First-principles data

According to DFT (LDA), CaPdCd [Pnma] has a density of states within about 0.4 eV of the Fermi level of 0.420 states/eV per atom.

At the PBEsol+U level, Ca6Cu2N4SO [I4/mmm] shows a density of states within about 0.4 eV of the Fermi level of 0.457 states/eV per atom.

According to WC, hexagonal InYGa [P6̄2m] has a density of states within about 0.4 eV of the Fermi level of 0.562 states/eV per atom.

According to hybrid DFT (HSE06), tetragonal CaPd₄In₂ [I4/mcm] has a density of states within about 0.4 eV of the Fermi level of 0.350 states/eV per atom.

According to DFT (LDA), Si substituting for Sb in Zr6VSb2 [P31m] (1 in 6) has a density of states within about 0.4 eV of the Fermi level of 0.910 states/eV per atom.

At the DFT (r2SCAN) level, selenium substituting for tellurium in tetragonal Sc₂SbTe [P4/mmm] (1 in 8) shows a density of states within about 0.4 eV of the Fermi level of 0.480 states/eV per atom.

At the r2SCAN+SOC level, a neutral vacancy on the scandium sublattice in tetragonal Sc₂CoNiGa₁₀ [P4/mmm] (28-atom cell) shows a density of states within about 0.4 eV of the Fermi level of 0.322 states/eV per atom.

At the SOGGA level, trigonal Pt₅S₄Se₃Te₃ [P3m1] (remark: doubtful: the average over energy may be far from the value at the Fermi level itself, and can even change the other way) shows a density of states within about 0.4 eV of the Fermi level of 0.299 states/eV per atom.